[DFT (r2SCAN)] Hf2GeSiO8 (C2), La substituting for Hf (site 2 of 2), 1 in 4: lattice constant a = 6.890 Å, lattice constant b = 10.96 Å, lattice constant c = 4.869 Å, mean distance from the doped site to its 8 nearest neighbours = 2.422 Å, change in volume per atom = 7.575 %
[DFT (PBE)] monoclinic MgSnO3 (magnesium metastannate) (C2/m), (001) facet, film 12.0 angstroms in thickness: ionization energy = 6.96 eV
[rVV10] CdI2-type FeBr2 (P-3m1), sheet, 4 layers: density of states within about 0.2 eV of the Fermi level = 0.986 states/eV per atom, spin polarisation near the Fermi level = -100 %, largest spin moment on one atom = 3.468 μB
[DFT (r2SCAN)] Cd2PbBr6, isolated sheet: mean in-plane Young's modulus of the sheet = 22.16 N/m
[DFT (PBEsol)] CoNiB2 (Pmn21), (100) surface, 7.4 Å film: work function = 5.34 eV
[DFT-LDA] Pd4AuAgSn4 (Pm): density of states within about 0.4 eV of the Fermi level = 0.325 states/eV per atom
[DFT (PBE)] SrMg2Bi2 (P-3m1), (11-20) surface, 9.7 Å film: theoretical band gap = 0.70 eV
[DFT (PBE)] wurtzite SiGe (P63mc), (10-10) surface, 13.6 Å film, hydrogen-capped: theoretical smallest direct gap = 0.717 eV